Task: estimate the DFT (r2SCAN) result for Ba₈RhAu₂Zn in P2/m.
Answer: volume 48.0 Å³ per atom

Q: What does DFT (r2SCAN) give for CsTiON in Pca2₁?
A: The energy above hull is 11 meV/atom, the cohesive energy is 5.25 eV/atom and the density is 4.56 g/cm³.